Computed values

| compound | space group | functional | remark | alloy formation energy referenced to the Im-3m phases of vanadium and chromium [meV/atom] |
|---|---|---|---|---|
| cubic VCr3 | Fm-3m, cubic | AM05 | doubtful | -62.50 |